HSE06 predicts that hexagonal Ca(OH)Cl (P6_3mc) has a calculated direct gap Eg^dir of 6.89 eV.
HSE06 gives trigonal BaHgO2 (P-31m) a calculated direct gap Eg^dir of 3.40 eV.